Computed values

[r2SCAN meta-GGA] TbCo4B (P6/mmm): reflectance (λ = 450 nm) = 53 %, reflectance (λ = 550 nm) = 58 %, reflectance (λ = 633 nm) = 61 %, reflectance (λ = 650 nm) = 62 %
[r2SCAN meta-GGA] CaMn2C2 (I4/mmm): wavelength of the dip in R(λ) = 410 nm, reflectivity at the dip wavelength = 27 %
[r2SCAN meta-GGA] ScAu2Zn4 (P42/mnm): Sc 3d orbital occupancy per atom = 2.0, centroid of the occupied Sc 3d PDOS (EF = 0) = -2.14 eV, Au 5d orbital occupancy per atom = 9.7, centroid of the occupied Au 5d PDOS (EF = 0) = -5.38 eV, Zn 3d orbital occupancy per atom = 10, centroid of the occupied Zn 3d PDOS (EF = 0) = -7.81 eV
[r2SCAN+rVV10] NpH2Br8 (C2/m): energy separation to the next valence band of the same spin = 0.04 eV
[r2SCAN meta-GGA] Ti3S (P42/n): shear modulus = 78.5 GPa, Young's modulus = 200 GPa, Poisson's ratio = 0.28, density ρ = 4.91 g cm⁻³, bulk modulus (K) = 149 GPa, universal anisotropy = 0.02
[r2SCAN meta-GGA] hexagonal VSi2: density of electronic states at εF = 0.52 per eV per atom
[HSE06 hybrid DFT] CsCuF3 (I4/mcm): computed bandgap = 4.91 eV
[r2SCAN meta-GGA] Tl3TeO3F3 (R3m): splitting of the top two valence bands = 0.20 eV
[r2SCAN meta-GGA] Gd2Ge2O7 (Fd-3m): stiffness coefficient c11 = 368 GPa, stiffness coefficient c12 = 132 GPa, stiffness coefficient c44 = 115 GPa
[r2SCAN+U] CaCu5-type EuCu5: mean Eu spin moment together with the spin it induces in its surroundings = 7.42 Bohr magnetons
[r2SCAN+rVV10] C7H11N3O2S (P-1): splitting of the top two valence bands = 0.10 eV
[r2SCAN meta-GGA] FeNiRhCu (F-43m): shear modulus = 68.9 GPa, Young's modulus = 186 GPa, Poisson's ratio = 0.35, density ρ = 9.61 g cm⁻³, bulk modulus (K) = 205 GPa, universal anisotropy = 3.5